Simulation summary

formula	space group	method	m_e* [m_e]
Al₂WO₆	#162	r²SCAN	1.72